Within r2SCAN meta-GGA, N_O–C_O in alpha-aluminum oxide (charge state +3) is found to have a Bader charge of Al (one atom 1.9 Å from the defect's centre) of 2.48 e, a Bader charge of O (one atom 1.9 Å from the defect's centre) of -1.41 e, a Bader charge of Al (mean over 2 atoms 2.4 Å from the defect's centre) of 2.48 e, a Bader charge of O (one atom 2.4 Å from the defect's centre) of -1.65 e, a Bader charge of O (mean over 2 atoms 2.5 Å from the defect's centre) of -1.67 e and a Bader charge of Al (mean over 2 atoms 2.6 Å from the defect's centre) of 2.50 e.